Computed values

| Crystal | Space group | Case | Functional | Remark | Result |
|---|---|---|---|---|---|
| stannite-type Cu$_2$ZnSnSe$_4$ | - | $\mathrm{Al_{Sn}}$ defect | hybrid DFT (HSE06) | - | transition level above valence band (0/-1) 0.05 eV; transition level below conduction band (0/-1) 0.56 eV |
| AgMg2AlTe4 | I-42m | Mg on Al's site | r²SCAN+rVV10 with HSE06 band edges | - | transition level above valence band (0/-1) 0.17 eV; transition level below conduction band (0/-1) 2.51 eV |
| Ca$_5$Bi$_3$F | I4/mcm | $\mathrm{H_{i}}$ defect | hybrid DFT (HSE06) | - | transition level above valence band (0/-1) 0.00 eV; transition level below conduction band (0/-1) 0.42 eV |
| Al$_2$Se$_3$ | Cc | $\mathrm{Ti_{Al}}$ defect, Wyck. 4a, frac. coords. 0.03 0.25 0.5 | r²SCAN+rVV10 with HSE06 band edges | - | transition level above valence band (+1/0) 1.08 eV; transition level below conduction band (+1/0) 1.89 eV; transition level above valence band (0/-1) 2.17 eV; transition level below conduction band (0/-1) 0.80 eV |
| zincblende InP | - | $\mathrm{V_{P}}$ defect | r²SCAN+rVV10 with HSE06 band edges | further charges may be stable | transition level above valence band (+1/-1) 0.95 eV; transition level below conduction band (+1/-1) 0.47 eV |
| Mg$_2$InSbN$_4$ | Pmn2$_1$ | $\mathrm{V_{N}}$ defect, 4b site (0.24, 0.83, 0.12) | DD-RSH-CAM | - | transition level above valence band (+3/+2) 0.16 eV; transition level below conduction band (+3/+2) 2.53 eV; transition level above valence band (+2/+1) 0.57 eV; transition level below conduction band (+2/+1) 2.12 eV; transition level above valence band (+1/0) 2.67 eV; transition level below conduction band (+1/0) 0.03 eV |
| BaZnO$_2$ | P3$_1$21 | $\mathrm{N_{O}}$ defect | hybrid DFT (HSE06) | further charges may be stable | transition level above valence band (+3/+2) 0.88 eV; transition level below conduction band (+3/+2) 3.06 eV; transition level above valence band (+2/0) 0.90 eV; transition level below conduction band (+2/0) 3.04 eV; transition level above valence band (0/-1) 2.15 eV; transition level below conduction band (0/-1) 1.79 eV |
| polar orthorhombic ZrO$_2$ | - | $\mathrm{Na_{i}}$ defect | r²SCAN with HSE06 band edges | further charges may be stable | transition level above valence band (+1/0) 4.85 eV; transition level below conduction band (+1/0) 0.65 eV |